a (1 0 0)-oriented Ag₂TeI₄ surface (I4/m) (16.0 Å film) was studied in r2SCAN meta-GGA, where its avg. NN distance r_NN equals 2.820 Å, its film thickness measured between the outermost atomic centers equals 15.67 Å and its minimum interatomic distance equals 2.734 Å.

KTlCl₄ (I4₁/a) was studied in r2SCAN meta-GGA, where its formation energy equals -1.38 eV atom⁻¹.

Within HSE06 hybrid DFT, the (100) surface of ScHfTaO6 (P42nm) (4.8 Å film) is found to have an avg. NN distance r_NN of 1.909 Å, a film thickness measured between the outermost atomic centers of 4.381 Å and a minimum interatomic distance of 1.847 Å.

Mn substituting for Li in Li3NbO4 (I-43m) (1 in 12) was studied in HSE06 hybrid DFT (remark: doubtful), where its calculated largest energy gap near the Fermi level equals 1.523 eV.

Chlorine incorporated on the oxygen sublattice (next to 4 Gd) in gadolinium stannate (Fd-3m) (1 in 28) was studied in DFT (PBEsol), where its a equals 10.56 Å, its ⟨d⟩ from the doped site to its 4 NNs equals 2.514 Å and its ΔV/V (per-atom volumes) equals 3.106 %.

Y substituting for Sr in SrPd4Si (Pmma) (1 in 4) was studied in HSE06 hybrid DFT, where its substitution energy equals -0.97 eV.

Within r2SCAN+SOC, In₇N₂P₂Sb₃ (R3m) is found to have an electronic density of states near the Fermi level (within about 0.4 eV) of 0.114 states/eV per atom.

Within r2SCAN meta-GGA, a neutral rubidium vacancy defect in RbAuZnS₂ (Cmme) (30-atom cell, from the pure elements) is found to have an E_form of 3.15 eV.

ordered Sn₀.₅GeSi₁.₅N₄ (Imm2) was studied in r2SCANh, where its calculated largest energy gap near the Fermi level equals 3.484 eV and its calculated HOMO-LUMO gap equals 3.484 eV.

Be substituting for Ni in Ni3C (R-3c) (1 in 24) was studied in GAM, where its electronic density of states near the Fermi level (within about 0.4 eV) equals 0.554 states/eV per atom.

The (10-10) surface of ScAl2 (P63/mmc) (4.6 Å film) was studied in r2SCAN meta-GGA, where its avg. NN distance r_NN equals 2.748 Å, its film thickness measured between the outermost atomic centers equals 3.414 Å and its minimum interatomic distance equals 2.536 Å.

Within r2SCAN+rVV10, copper incorporated on the manganese sublattice in MnAlF₅ (Cmcm) (1 in 6) (remark: doubtful: the moment doesn't fit the electron count, so bands are partly filled on this k-mesh) is found to have a total magnetization of the cell of 25.86 μ_B and a largest atomic spin magnetic moment of 4.358 μ_B.